Computed values

Task: estimate the r2SCAN result for the (100) surface of V5GaAl2 (I4/mmm) (3.7 Å film).
Answer: D(E) averaged from about 0.2 eV below to about 0.2 eV above EF 1.217 states/eV per atom